According to AM05, a neutral Al-on-Sb antisite defect in InAlPSb (R3m) (relative to the pure elements, supercell of 28 atoms) (remark: doubtful: it includes the strain energy of another functional's geometry) has an E$_f$ of 0.44 eV.
At the MACE-MPA-0 (machine-learned potential) level, the neutral Ge vacancy in ordered Si$_{0.5}$Ge$_{0.5}$ (P6$_3$/mmc) (Ge-rich environment, 32 atoms per supercell) shows an E$_f$ of 2.58 eV.
At the DFT-PBEsol level, the neutral Si vacancy (next to 1 Ge, 4 Si and 5 W) in W$_3$GeSi$_5$ (Fmm2) (relative to the pure elements, supercell of 27 atoms) shows an E$_f$ of 2.69 eV.
At the DFT-PBE level, a neutral Sc-on-Al antisite in ScInAlN3 (P3m1) (under -1.5% of biaxial strain in the (0001) plane, 24-atom cell, from the pure elements) (remark: doubtful: it includes the strain energy of another functional's geometry) shows an E$_f$ of -0.89 eV.
At the MACE-MPA-0 (machine-learned potential) level, a neutral Si-on-Ge antisite in V6GeSi (Pm-3) (32-atom cell, from the pure elements) shows an E$_f$ of -0.55 eV.
At the DFT (LDA) level, a neutral S-on-Te antisite defect in ordered CdTe$_{0.5}$S$_{0.5}$ (P$\bar{4}$m2) (relative to the pure elements, supercell of 32 atoms) (remark: doubtful: it includes the strain energy of another functional's geometry) shows an E$_f$ of -0.66 eV.
According to revPBE+D3(BJ), the neutral Cu interstitial in InGa$_2$Al$_3$As$_6$ (Pm) (relative to the pure elements, supercell of 24 atoms) (remark: doubtful: it includes the strain energy of another functional's geometry) has an E$_f$ of 1.88 eV.
According to DFT-PBE, a neutral Hg vacancy in MgHgSe2 (Cm) (under +2% of biaxial strain in the (10-10) plane ({211} on the underlying cubic axes), 36-atom cell, from the pure elements) (remark: doubtful: it includes the strain energy of another functional's geometry) has an E$_f$ of 1.91 eV.
At the PET-OMat-S (machine-learned potential) level, the neutral Mo vacancy (site 3 of 3) in ordered W$_{0.25}$Mo$_{0.75}$Te$_2$ (Pmm2) (relative to the pure elements, supercell of 24 atoms) (remark: doubtful: it includes the strain energy of another functional's geometry) shows an E$_f$ of 2.72 eV.
According to DFT-PBE, the neutral Ge vacancy (site 12 of 13) in ordered Ge$_{0.8125}$Si$_{0.1875}$ (Cm) (Ge-rich environment, 32 atoms per supercell) (remark: doubtful) has an E$_f$ of 2.16 eV.
According to DFT-PBEsol, the neutral Ti vacancy in ordered Zr$_{0.5}$Ti$_{0.5}$N (R$\bar{3}$m) (relative to the pure elements, supercell of 28 atoms) (remark: doubtful) has an E$_f$ of 3.50 eV.
At the DFT-PBEsol level, the neutral Pt vacancy in L12 Pt$_3$Pb (Pm$\bar{3}$m) (Pb-rich environment, 32 atoms per supercell) shows an E$_f$ of 0.23 eV.
At the DFT-PBEsol level, the neutral O vacancy (6-fold site) in HgBa$_2$CuO$_4$ (P4/mmm) (relative to the pure elements, supercell of 32 atoms) shows an E$_f$ of 2.54 eV.
According to DFT-r2SCAN, the neutral Ge vacancy in WMoGe$_2$Si$_2$ (Cmmm) (relative to the pure elements, supercell of 36 atoms) has an E$_f$ of 1.59 eV.
At the WC level, a neutral Si vacancy in HfSiO4 (Cmmm) (24-atom cell, from the pure elements) (remark: doubtful: it includes the strain energy of another functional's geometry) shows an E$_f$ of 12.14 eV.
At the DFT-PBEsol level, a neutral In vacancy (site 1 of 3) in InGaN2 (P3m1) (36-atom cell, from the pure elements) shows an E$_f$ of 6.05 eV.
At the MACE-MPA-0 (machine-learned potential) level, the neutral Al vacancy in ordered AlP$_{0.5}$As$_{0.5}$ (P$\bar{4}$m2) (relative to the pure elements, supercell of 32 atoms) shows an E$_f$ of 3.55 eV.
According to DFT-PBE, the neutral Ge vacancy (site 2 of 5) in Ge$_5$Si$_7$ (Cm) (Ge-rich environment, 36 atoms per supercell) (remark: doubtful: it includes the strain energy of another functional's geometry) has an E$_f$ of 3.17 eV.
According to PET-OMat-S (machine-learned potential), the neutral In vacancy in InAlO$_3$ (R3c) (relative to the pure elements, supercell of 40 atoms) has an E$_f$ of 7.57 eV.
At the PET-OMat-S (machine-learned potential) level, a neutral Bi-on-Sb antisite defect in monoclinic BiSbO$_4$ (C2/c) (relative to the pure elements, supercell of 36 atoms) shows an E$_f$ of 2.39 eV.
According to WC, a neutral O interstitial in HfGeO4 (I41/a) (24-atom cell, from the pure elements) (remark: doubtful: it includes the strain energy of another functional's geometry) has an E$_f$ of 2.18 eV.
At the PET-MAD-S 1.6 (machine-learned potential) level, a neutral Mo-on-Ti antisite defect in TiMoTe$_4$ (P$\bar{6}$m2) (+1.5% biaxial (0001) strain, 24-atom supercell, elemental reference states) (remark: doubtful: it includes the strain energy of another functional's geometry) shows an E$_f$ of 1.48 eV.
At the DFT-PBEsol level, the neutral B interstitial in B20 AuBe (Be-rich environment, 32 atoms per supercell) (remark: doubtful) shows an E$_f$ of 1.73 eV.
At the PET-OMat-S+D3(BJ) (machine-learned potential) level, the neutral Te vacancy (site 2 of 7) in Bi$_2$Sb$_4$Se$_2$Te$_7$ (P1) (relative to the pure elements, supercell of 30 atoms) shows an E$_f$ of 1.67 eV.